Crystal  Case  Functional  Remark  Rh 3d5/2 binding energy (referenced to the Fermi level, calibrated to one measured line) [eV]  Rh 3d5/2 CLS relative to the substrate component [eV]  Initial-state contribution to the Rh 3d5/2 core-level shift relative to the substrate peak [eV]  Screening component of the substrate-referenced rhodium 3d5/2 binding-energy shift [eV]
pristine Rh(111)  surface Rh atom (bonded to 9 Rh, and to Zn of the adsorbate; level with the adsorbate-free surface's top heavy atom; one of 3 alike) beside the adsorbed product of the step ZnEt* → Zn* + Et* (earlier: ZnEt2 dissociates at its bond to Et), coverage 1.01 per nm²  r2SCAN ΔSCF on r2SCAN+rVV10 geometries  its lab check passed, but had no case like this; the product may have lower forms  306.77  -0.45  -0.54  0.09